Calculated properties

According to SG4, TaNbW6S12Se4 [Imm2] (remark: doubtful: it includes the strain energy of another functional's geometry) has an E_mix (ref. NbW3S6Se2 and TaW3S6Se2, both P-6m2) of -0.137 meV per atom.